Simulation summary

Rh4Ga2P (P4/mmm) by DFT (r2SCAN) => magnetization M 0.0 μB/atom
orthorhombic Hf2 Mg1 O5 (Cmcm, orthorhombic), (110) surface plane by DFT (r2SCAN) => ionization potential 6.8 eV
BaNi2TiO6 (P1) by r²SCAN+U => maximum magnetic moment on an individual atom 1.68 Bohr magnetons, magnetic polarization J 0.00 T
monoclinic Ge1 Mg1 P4 Sc2 (P21/m, monoclinic) by r²SCAN+rVV10 => ΔHf -1.0 eV atom⁻¹
cubic Ga1 Mn2 N1 Ta3 (Fd-3m, cubic) by DFT (r2SCAN) => magnetization M 0.0 μB/atom
FeSc2TaS6 (I-4m2) by r²SCAN+rVV10 => volumetric mass density 4.26 g cm⁻³, energy above the convex hull of competing phases 71 meV per atom, cohesive energy 5.54 eV atom⁻¹, Fermi-level density of states 0.32 per eV per atom
Sr3WP4 (R3m) by DFT (r2SCAN) => ΔHf -0.9 eV atom⁻¹
triclinic Fe4 S2 Se3 Sn1 (P-1, triclinic) by r²SCAN+rVV10 => maximum magnetic moment on an individual atom 2.95 Bohr magnetons, magnetic polarization J 0.00 T
trigonal Cr2 Cu2 Mn1 Sr3 W1 (P-3m1, trigonal), NM calculation by DFT (r2SCAN) => volume per atom 25 Å³ per atom
monoclinic Lu2 O5 Sr2 (P21/m, monoclinic) by DFT (r2SCAN) => volume per atom 15 Å³ per atom
tetragonal B2 Mg1 O4 (P-42m, tetragonal) by DFT (r2SCAN) => magnetization M 0.0 μB/atom
orthorhombic Pt1 S3 Sr1 (Pnma, orthorhombic) by DFT (r2SCAN) => volumetric mass density 6.08 g cm⁻³, energy above the convex hull of competing phases 47 meV per atom, cohesive energy 4.48 eV atom⁻¹
Sc2InTe5 (C2/m), no spin by r²SCAN+rVV10 => calculated smallest direct gap 0.44 eV
triclinic Fe2 S2 Se1 (P1, triclinic) by r²SCAN+rVV10 => magnetization M 0.0 μB/atom
monoclinic Ag2 Cu1 O4 Se1 (P21/m, monoclinic) by r²SCAN+rVV10 => ΔHf -0.6 eV atom⁻¹
Sr2YPbN (P4/mmm) by r²SCAN+rVV10 => bulk elastic modulus 61 GPa
orthorhombic Ag1 F1 N1 O3 Rb1 (Pnn2, orthorhombic) by DFT (r2SCAN) => calculated bandgap energy 2.2 eV
hexagonal Al1 Fe3 Nb2 (P63/mmc, hexagonal) by DFT (r2SCAN) => volume per atom 14 Å³ per atom
TiNbVSn (P4/nmm) by DFT (r2SCAN) => volumetric mass density 7.43 g cm⁻³, energy above the convex hull of competing phases 47 meV per atom, cohesive energy 5.02 eV atom⁻¹, Fermi-level density of states 0.06 per eV per atom
VO2(B) by r²SCAN+U => volumetric mass density 4.02 g cm⁻³; vs expt.: density = 4.05 g/cm³ (VO2(B))
tetragonal Mg5 Ni3 O8 (I4/mmm, tetragonal) by DFT (r2SCAN) => elastic shear modulus 123.1 GPa, elastic modulus 301 GPa
monoclinic Pd5 Te4 (P21, monoclinic) by r²SCAN+rVV10 => volume per atom 21 Å³ per atom
tetragonal La3 Mn1 N5 (I4/mcm, tetragonal) by DFT (r2SCAN) => maximum magnetic moment on an individual atom 0.83 Bohr magnetons, magnetic polarization J 0.09 T, magnitude of the spin polarization at the Fermi level 100 %, ferromagnetic stabilization energy relative to the lowest competing magnetic order 25 meV per magnetic atom
monoclinic Mn2 Te5 V1 (C2/m, monoclinic) by r²SCAN+rVV10 => maximum magnetic moment on an individual atom 3.89 Bohr magnetons, magnetic polarization J 0.52 T, magnitude of the spin polarization at the Fermi level 83 %, ferromagnetic stabilization energy relative to the lowest competing magnetic order 35 meV per magnetic atom